compound & symmetry & method & remark & magnetic moment [μ_B/atom] \\
\hline
Ir2SiO7 & P21 & r2SCAN+rVV10 & - & 0.0 \\
Ni2MnSe3 & Pmmn & r2SCAN+rVV10 & - & 0.0 \\
Bi2WTe5 & P1 & r2SCAN+rVV10 & - & 0.0 \\
AgTaSb2S6 & R-3m & r2SCAN+rVV10 & - & 0.0 \\
CaIr2O5 & P4/mmm & DFT-r2SCAN & - & 0.0 \\
Bi3Ni3O11 & Pn-3 & DFT-r2SCAN & the magnetic order is undecided & 0.1 \\
dimanganese silicate (Mn2SiO4) & Fddd & r2SCAN+U+rVV10 & - & 0.0 \\
elemental tantalum (Ta) & Fm-3m & DFT-r2SCAN & - & 0.0 \\
Ni2Mn3O8 & C2/m & DFT-r2SCAN & - & 0.4 \\
Ba3CS & P-1 & DFT-r2SCAN & the magnetic order is undecided & 0.0 \\
Cs2NiFeO4 & P-1 & r2SCAN+U & - & 0.0 \\
RaMn2N2 & Pnma & DFT-r2SCAN & - & 0.0 \\